Calculated properties

With r²SCAN+rVV10, we obtain for the reaction B-C + H2 → B-H + H-C of one molecule with one B-C bond in a-SiBCN (8 at.% H, Si<sub>28</sub>B<sub>24</sub>N<sub>54</sub>C<sub>8</sub>H<sub>10</sub> supercell) (at one 1.72 Å bond picked for a low transition state, with the attacked B bonded to 1 N and 2 C, and the leaving C to 4 B at angles of 87°, 109° and 119° to the bond, with the molecule beside it, before it reacts) (remark: the glass is a bond-switching model) a leaving-group distance d(B–C_lg) at the attacked B of 1.72 Å, a B(attacked)–H(attacking, from the molecule) distance of 4.62 Å, a H(attacking)–H(transferred) distance of 0.75 Å and a d(C_leaving–H_transferred) of 5.83 Å.